Simulation summary

DFT-HSE06 gives a B dopant on a Nb site (BNb) in trigonal lithium niobate a lower limit of the stable charge states of -2 e. PBEsol on r2SCAN geometries gives vacancy-mediated Cu diffusion in orthorhombic RhSi (rhodium silicide) (Pnma, orthorhombic) (at a Rh lattice site with a paired Rh vacancy, cell axes ordered b < a < c) (remark: not checked against measurements; an upper bound; activation energies built on it missed their lab check) an E_m along [010] of 3.11 eV, an upper-bound migration barrier for diffusion in the (001) plane of 3.20 eV, an upper bound on the migration barrier for three-dimensional diffusion of 3.60 eV and a peak energy of the highest impurity–vacancy exchange step, measured from the most strongly bound impurity–vacancy pair of 2.15 eV. B3LYP-D4/C-PCM predicts that the aqueous Si(OH)2F-OSiH3 + HF2⁻ reaction (Si–O cleavage, SiO2 cluster model) (associative pathway, 4 additional explicit waters, etchant concentration 1 mol/L) (remark: this method missed its lab check) has a G(top) − G(bottom) at 25 °C for the two points that set the ωB97M-V barrier of 39.1 kJ/mol. r2SCAN+rVV10 predicts that a C atom (bonded to H, 2 C and Ru, and to W of the surface) of intact adsorbed (2,4-dimethylpentadienyl)(ethylcyclopentadienyl)ruthenium on clean W(110) surface (adsorption density 0.88 nm⁻²) (remark: partly dissociated, with a bond stretched by over 18%) has a bond length d(C-H) of 1.14 Å, a minimum bond distance r_min(C–C) of 1.44 Å, a longest C–C bond of 1.45 Å, a bond length d(C-Ru) of 2.19 Å, an adsorbate–surface C–W bond length of 2.41 Å and a height along the surface normal, measured from the adsorbate-free slab's topmost heavy atom of 2.5 Å. rev-vdW-DF2 predicts that an ordered monolayer of the sulfonic acid C12H26O3S (R-SO3H → RSO3* + H*, R = dodecyl, H* on a surface anion) on bare tetragonal SrTiO3(001), SrO-ended (2-molecule cell, 2.2 molecules/nm²) (remark: this kind of calculation missed its lab check; such changes were mostly too negative) has a ΔΦ (vacuum level shift, no band bending) of 0.89 eV. ωB97M-V//ωB97X-D3(BJ) gives gaseous NF2Br (name: bromodifluoroamine) a Br 4p character of the excess-electron orbital in the fragmented anion of 97 % and an rms radius of the added electron's orbital after fragmentation of the anion of 1.4 Å. r2SCAN+rVV10 gives Mg_4 cluster on the hydroxylated (-111) surface of monoclinic HfO2 with 2.3 nm⁻² terminal OH and 2.3 nm⁻² bridging OH (adsorption only, no surface reaction) (remark: this method missed its lab check; may include a change of the surface itself) an energy of the heaped or upright form relative to the flat-lying form of 0.35 eV. DFT-HSE06 gives a pair made of an Al dopant on a Zr site and a Hf dopant on a Zr site (AlZr–HfZr) in baddeleyite (zirconia) (charge 0, spin 1/2, about C1 symmetry, nucleus: Zr with 7 O at 2.05 to 2.32 Å, 2.32 Å from the atom with the most spin) (remark: a lower, rearranged state exists; the isotropic part is numerically unsure by about 3 MHz; the isotropic part lacks core polarization) an A(⁹¹Zr) principal value (smallest in magnitude) of 7.71 MHz, a ⁹¹Zr principal hyperfine coupling constant of intermediate magnitude of 8.21 MHz and a zirconium-91 principal hyperfine coupling (largest in magnitude) of 9.66 MHz. RPBE//rev-vdW-DF2 gives the reaction SiH3N(CH3)2* → SiH2N(CH3)2* + H* on Si-terminated C54-TiSi2(111) precovered with 3.9 (Cp) per nm² (1.82 nm² cell) (remark: it may split as it lands; the layer has a lower arrangement that the search missed; getting through the layer probably has a higher barrier; the reactant is unbound in this method, so this means little) a reaction barrier measured from the adsorbed reactant of 1.61 eV. rev-vdW-DF2//r2SCAN+rVV10 gives a neutral Bi atom on Si's site in clean 2×1-reconstructed Si(001) with two top layers of Ge (surface supercell of 2.36 nm²) (remark: r2SCAN+rVV10 missed its lab check; includes a rearrangement of the surface; may include the trapping of the dopant's carrier; the reference's carrier lies at the surface, so it depends on that one's depth) an E_seg, 9th → 3rd layer, under a dimer row (negative if favorable) of -0.61 eV. DFT-HSE06 predicts that an N dangling bond (backed by two Si) near the interface of Si3N4 on Si(001) (0.0 Å into the Si from interface 2, total charge -1, reaction: N-H + H in a bond of the channel → bare N + H2) (remark: one path at one site in one model; the bonds that change differ from those named; the end is hardly a minimum; not checked against measurements) has an energy of the final state relative to the neutral dangling bond alone, H2 in the gas and an electron at the conduction edge of Si of -0.11 eV. PBEsol on HSE06 geometries predicts that Mg on Zn's site next to W on In's site in InGaZnO4 (P2/m) (Ga and Zn ordered in rows, charge +1, spin 1, on the In site with 6 O at a mean 2.19 Å, about C1 symmetry, nucleus: Ga with 5 O at 1.86 to 2.16 Å, 3.6 Å from the atom with the most spin) (remark: sensitive to the k-mesh; rough, as it's sensitive to the k-mesh; the isotropic part lacks core polarization) has a ⁶⁹Ga isotropic hyperfine coupling of 9.49 MHz and a b(⁶⁹Ga) (axial hf term, A∥ = a + 2b) of 0.61 MHz. transition-state theory with Eckart tunneling on r2SCAN-D4//ωB97X-D3(BJ) gives the gas-phase reaction Hf(N(CH3)2)3Cp + cyclo[CH2SiH2CH2SiH2] → Hf(CH2SiH2CH2SiH2(cyclo[CHCHCHCHCH]))(N(CH3)2)3 (second reactant: a molecular model of a carbosilane ring of two Si; surface modeled: a low-k organosilicate) (remark: not checked against measurements; another of the model's groups binds in the highest saddle, which may lie too low) a common logarithm of the high-pressure limiting rate coefficient in cm³ molecule⁻¹ s⁻¹ at 100 °C of -42.5, a common logarithm of the high-pressure limiting rate coefficient in cm³ molecule⁻¹ s⁻¹ at 200 °C of -36.9, a common logarithm of the high-pressure limiting rate coefficient in cm³ molecule⁻¹ s⁻¹ at 300 °C of -33.2 and a common logarithm of the high-pressure limiting rate coefficient in cm³ molecule⁻¹ s⁻¹ at 400 °C of -30.5. rev-vdW-DF2 predicts that an ordered monolayer of the carboxylic acid C7H5F9O2 (R-COOH → RCOO* + H*, R = 1H,1H,2H,2H-perfluorohexyl, H* on a surface anion) on clean GaN(10-10) surface (remark: this kind of calculation missed its lab check) has a grafting density σ with minimum energy per molecule (σ = 2.03, 2.43 or 3.04) of 2.03 molecules/nm². B2GP-PLYP-D3(BJ)//ωB97X-D3(BJ) gives the gas-phase dissociative ionization e⁻ + PtCl2(cod) → PtCl2 + cod⁺ + 2 e⁻ (cod: 1,5-cyclooctadiene) (remark: not checked against measurements) a minimum energy thermochemically required for the reaction at 0 K of 12.30 eV. r2SCAN-D4//ωB97X-D3(BJ) predicts that the homogeneous gas-phase protolytic reaction between PtH2F4 and H2 producing PtH3F3 and HF (remark: the same calculation in ωB97M-V missed its lab check on transition metals' reaction enthalpies; a species has a lower, rearranged form; strong spin-orbit coupling is left out) has a 298 K reaction enthalpy of 179.0 kJ/mol. ωB97X-D3(BJ) predicts that gaseous La(NH2)(NMe2)2⁻ (doublet, anion of: amidobis(dimethylamido)lanthanum) has a Hirshfeld atomic charge of La of 0.20 e, an amido ligand charge (Hirshfeld) of -0.38 e, a sum of Hirshfeld atomic charges within each NMe2 ligand of -0.41 e, a Hirshfeld spin density on La of 0.90, a Hirshfeld spin population ρ_s(amido) of 0.02 and a Hirshfeld spin population of each N(CH₃)₂ group of 0.04. DFT-PBEsol gives the band of the C-H stretch of CH3 bonded to N (the 4th highest in wavenumber of 4 such; one mode per cell) at the reacting site after the step Hf(NMe2)4 → Hf(NMe2)3* + NMe2* on Ru(0001), with a quarter layer of O in hcp hollows (2×2) (1.0 nm² cell) (remark: the product may have lower forms) an average length of the stretching bonds of 1.140 Å. B2GP-PLYP-D3(BJ)//ωB97X-D3(BJ) predicts that the gas-phase ion-pair formation e⁻ + PMe2(NEtMe) → PMe2⁻ + NEtMe⁺ (rearranged) + e⁻ (remark: not checked against measurements) has a minimum energy thermochemically required for the reaction at 0 K of 7.56 eV. rev-vdW-DF2 gives the reaction Cu(hfac)(cod)* → Cu(cyclo[CCH2CH2CHCHCH2CH2CH])(hfac)* + H* on Al-terminated θ-CuAl2(001) (cod: 1,5-cyclooctadiene, hfac: hexafluoroacetylacetonate) (remark: this method missed its lab check; a lower path, on which other bonds change too, may exist; it probably has a faster way to split) a saddle-point energy with respect to the gaseous reactant of -1.66 eV. r2SCAN molecular dynamics predicts that one impact of a neutral 15 eV Ar atom on H-terminated Si(100)-(2×1) (one H per dimer atom) (along the normal, straight-in line passing 1.92 Å from Si (z = −1.2 Å) and 0.14 Å from Si (z = −2.5 Å), z from the top, slab at 0 K, depth convention positive below the host's highest atom) (remark: one trajectory, not a mean) has a total kinetic energy of the slab atoms after 499.3 fs of 6.48 eV and a total kinetic energy of the slab atoms after 541.1 fs of 4.59 eV. transition-state theory with Eckart tunneling on ωB97M-V//ωB97X-D3(BJ) gives the gas-phase protolysis Ir(EtCp)(CO)2 + HCOOH → Ir(HCOO)(CO)2 + EtCpH (EtCpH: 1-ethylcyclopentadiene) (remark: this method missed its lab check on rates; part of the path wasn't followed, so the barrier may be higher) a common logarithm of the high-pressure limiting rate coefficient in cm³ molecule⁻¹ s⁻¹ at 100 °C of -28.9, a common logarithm of the high-pressure limiting rate coefficient in cm³ molecule⁻¹ s⁻¹ at 200 °C of -26.1, a common logarithm of the high-pressure limiting rate coefficient in cm³ molecule⁻¹ s⁻¹ at 300 °C of -24.2 and a common logarithm of the high-pressure limiting rate coefficient in cm³ molecule⁻¹ s⁻¹ at 400 °C of -22.9. LAK on r2SCAN geometries gives Zn2SnO4 (P4122) with a 6.25% Mo fraction on the Sn sublattice (7.7×10²⁰ cm⁻³) (periodically repeated neutral dopants, lattice constants fixed at the undoped r2SCAN values, no SOC) (remark: not checked against measurements) a root-mean-square matrix element for electron scattering by dopants, multiplied by the cell volume, at wavevector transfer 0.63 Å⁻¹ and 1.11 eV from the band edge of 55 eV Å³. DFT-PBEsol predicts that polar orthorhombic (Pca21) Hf0.75Zr0.25O2 with Al on 6.25% of the cation sites and compensating vacancies on 1.56% of the O sites (σ = 0, Hf23Zr7Al2O63 SQS (one configuration), monodomain, direction 1 = longest axis, direction 3 = +P defined from the fluorite structure) (remark: not checked against measurements) has an elastic stiffness coefficient c44 (Voigt notation) of 68 GPa, an elastic stiffness coefficient c55 (Voigt notation) of 57 GPa and an elastic stiffness coefficient c66 (Voigt notation) of 99 GPa. ωB97M-V//r2SCAN+rVV10 predicts that ZrCl4 on alpha-cristobalite SiO2(101) bearing 4.9 surface Si-H bonds per nm² (non-dissociative adsorption, θ = 0.61 nm⁻²) (remark: not checked against measurements) has an E_ad (negative values indicate attraction to the surface) of -0.48 eV. DFT-PBEsol gives Sc-doped tetragonal (P42/nmc) ZrO2 with Sc on 12.5% of cation sites and compensating vacancies on 3.12% of O sites (coherent with the (001) plane of the polar phase at 0% biaxial strain, in its own most stable orientation, one SQS supercell (Zr28Sc4O62)) (remark: the same calculation in r2SCAN+rVV10 missed its lab check) an energy relative to the polar orthorhombic Pca2_1 film of -5.4 meV per formula unit. ωB97M-V/SMD//B3LYP-D4 gives the transition state of the aqueous hydrolytic cleavage of Cd-S in Cd(OH)(H2O)2-SH (CdS model cluster) (3 further explicit waters, in pure water, hydrolysis; at this point: Cd-S breaks) a Wiberg index of the scissile Cd–S bond to the leaving group of 0.04, a net atomic charge of the cadmium centre from intrinsic atomic orbitals of 1.56 e and an IAO-derived partial atomic charge on the S being displaced of -0.81 e. rev-vdW-DF2 predicts that the reaction Hf(MeCp)2(NH)* → Hf(MeCp)2* + NH* on Hf/N-terminated HfN(100) (remark: the barrier may be far too high, as the path may not begin at the reactant's lowest pose) has a Hf-N bond length in the transition state (breaking bond) of 3.26 Å, a transition-state imaginary-mode wavenumber with immobile slab atoms, sign dropped of 145 cm⁻¹, a net Bader charge of the adsorbate at the transition state of -1.00 e and a ZPVE correction to the forward barrier height of 0.06 eV. PBEsol on HSE06 geometries predicts that a pair made of Mg at a substitutional site and O at a substitutional site (MgC–OC) in cubic C (carbon) (Fd-3m, cubic) (charge +2, spin 1, about C3v symmetry, nucleus: O with 3 C at 1.58 Å and 1 Mg at 1.77 Å, part of the defect, 3.03 Å from the atom with the most spin) has a ¹⁷O hyperfine coupling (A_xx + A_yy + A_zz)/3 of 7.09 MHz, a ¹⁷O anisotropic HFCC A_aniso (A∥ = A_iso + 2A_aniso) of 0.17 MHz, an e²qQ/h for ¹⁷O of 11.5 MHz and an atomic spin population (Voronoi partitioning) of 0.004 electrons. DFT (LDA) gives Pca2₁ HfO2 with Mg on 3.12% and W on 3.12% of the cation sites (zero stress, single Hf30MgWO64 SQS, lowest-energy unconstrained switching path found, 32 f.u. reversed) (remark: not checked against measurements) a polarization reversal barrier of 55.9 meV per formula unit. PBEsol on r2SCAN geometries gives vacancy-mediated Co diffusion in cubic OsAl (Pm-3m, cubic) (on the Al sublattice, in a pair with one Al vacancy) (remark: in the lowest pair an atom of Os has filled the Al vacancy and left its own site empty) a m_Co, lowest-energy state of 0.37 μ_B. DFT-PBEsol gives Pt segregant at the Ta-terminated Cu(111)/WC-type TaN(0001) coincidence interface (A = 0.66 nm² per solute, coincidence lattice of 4:3 surface meshes, azimuthal rotation 30°, TaN strained by -0.6% and -0.6%) (remark: not checked against measurements; an idealized interface, with no sites tried inside the TaN) an E_seg,min (from a bulk Cu substitutional site, negative if bound) of -0.43 eV.